DFT results

rev-vdW-DF2//r2SCAN+rVV10 gives the reaction SiF4(g) → SiF3* + F* (dissociative adsorption; SiF3 goes to the Ge rest atom and F to the Ge adatom) at an adatom and the nearest rest atom (bare Ge and bare Ge) on clean Ge(111) 2×2 surface with Ge adatoms (1.66 nm² cell) (remark: not checked against measurements) an adsorption energy of the reactant before it reacts (negative values mean binding) of -0.20 eV and a reaction energy relative to the separated reactants of 0.12 eV.

RPBE//r2SCAN+rVV10 gives the etch step (*N)Si(OH)3 + H2O(g) → *NH + Si(OH)4(g) (H2O breaking the last Si-N back bond, with a neighbouring group of the surface as the proton's relay; once the site has reacted with 2 H2O) on a-Si3N4 surface model with 4.3 NH2 sites and 4.3 NH sites per nm² (at the Si that starts bonded to O at 1.63, O at 1.64, O at 1.64 and N at 1.71 Å, whose 1.71 Å bond breaks, 1.16 nm² cell) (remark: not checked against measurements; one patch of a glass that a learned potential made; one site of one small amorphous model; the surface is metastable, as it has a lower form) a ΔE_ads prior to reaction (< 0 when bound) of -0.14 eV and an overall reaction energy at the best site identified (reactants and products both separated) of -0.01 eV.

r2SCAN+rVV10 predicts that the reaction PH2C(CH3)3(g) → PHC(CH3)3* + H* (dissociative adsorption; PHC(CH3)3 goes to the Ga atom and H to the Sb atom) at two bonded surface atoms (bare Ga and bare Sb) on adsorbate-free GaSb(110) (1.58 nm² cell) (remark: not checked against measurements) has an adsorption energy of the reactant before it reacts (negative values mean binding) of -1.19 eV and a reaction energy relative to the separated reactants of -0.28 eV.

RPBE//r2SCAN+rVV10 gives the reaction O-SnMe(NMe2)2* + H2O → O-SnMe(NMe2)(OH)* + HNMe2 (co-reactant's ligand exchange; following O-H* + SnMe(NMe2)3 → O-SnMe(NMe2)2* + HNMe2; the grafted Sn is bonded to one O and one OH of the surface) on hydroxylated rutile SnO2(110) (4.7 terminal OH nm⁻², 4.7 bridging OH nm⁻²) (1.29 nm² cell) (remark: not checked against measurements; sensitive to the slab's thickness) an adsorption energy of the reactant before it reacts (negative values mean binding) of -0.27 eV and a reaction energy after desorption of the gaseous product, relative to the separated reactants of -0.96 eV.

HSE06-D3(BJ)//r2SCAN+rVV10 predicts that the reaction SnH4(g) + H* → SnH3* + H2(g) (exchange with a surface group; the molecule's Sn atom gives one of its own H atoms to the leaving group, and takes the surface's) at a surface Si atom on Si(111):H (1.15 nm² cell) (remark: not checked against measurements) has a ΔE_ads of the pre-reaction complex (negative when bound) of -0.25 eV, a ΔE from infinitely separated reactants to infinitely separated products of -0.64 eV, a pre-desorption reaction energy E_rxn (vs. separated reactants) of -0.64 eV and a volatile by-product desorption energy of 0.00 eV.

rev-vdW-DF2//r2SCAN+rVV10 predicts that the etch step (*O)2SiF2 + H2O(g) → (*O)SiF2(OH) + *OH (H2O breaking the Si-O back bond; once the site has reacted with 1 HF) on α-quartz SiO2(10-10) with a vicinal silanol density of 7.6 nm⁻² (1.31 nm² cell) (remark: not checked against measurements) has a ΔE_ads prior to reaction (< 0 when bound) of -0.70 eV and a reaction energy from separated reactants to product of -0.46 eV.

RPBE//r2SCAN+rVV10 gives the reaction O-H* + ZrCp(NMe2)3 → O-Zr(C5H5)(NMe2)2* + HNMe2 (first ligand exchange) on hydroxylated monoclinic HfO2(-111), with 2.3 terminal OH, 2.3 bridging OH and 2.3 H2O per nm² (1.31 nm² cell) (remark: not checked against measurements) an adsorption energy of the reactant before it reacts (negative values mean binding) of 0.57 eV, a reaction energy after desorption of the gaseous product, relative to the separated reactants of -0.25 eV and a pre-desorption reaction energy, from separated reactants to adsorbed products of 0.98 eV.

ωB97M-V//r2SCAN+rVV10 predicts that the etch step SOCl2(g) → Cl (on 2 Zr) + SOCl (on 1 O and 2 Zr), with the surface's Zr-O parted (SOCl2 breaking its S-Cl bond) on bare m-ZrO2(001) surface (1.07 nm² cell) (remark: not checked against measurements; the surface is metastable, as it has a lower form) has a ΔE_ads before reaction (negative if bound) of -1.39 eV and a reaction energy from the separated reactants to the product of -3.59 eV.